Calculated properties

When manganese iron germanide (MnFe6Ge6) [P6/mmm] is calculated with r2SCAN meta-GGA, the mean atomic volume is 13.6 A^3/atom.